formula; system; theory; remark; lower limit of log10 of the uptake-rate ratio Cu(111)/Ta₂O₅ at 150 °C; lower limit of log10 of the uptake-rate ratio Cu(111)/Ta₂O₅ at 250 °C; upper limit of the log10 uptake-rate ratio Cu(111)/Ta₂O₅ at 150 °C; upper limit of the log10 uptake-rate ratio Cu(111)/Ta₂O₅ at 250 °C
bare Cu(111) surface relative to amorphous Ta₂O₅ with 4.7 OH nm⁻²; "initial uptake of HfCl4 after the inhibitor trimethoxy(propyl)silane (100 Pa; a layer with a one-molecule gap in each cell wherever it stays), 10 Pa precursor partial pressure"; transition-state theory on optB88-vdW//r2SCAN+rVV10 (no better than guessing on published processes); "r2SCAN+rVV10 missed its lab check on sticking probabilities; first steps on ideal surfaces, not a film's selectivity; one patch of a glass that a learned potential made; the limits are for a further step that takes 1 s or no time; the slab has a lower form; this approach missed its lab check on selectivity; uptake on Ta2O5 may be too high"; -8.1; -9.6; 0.0; 0.0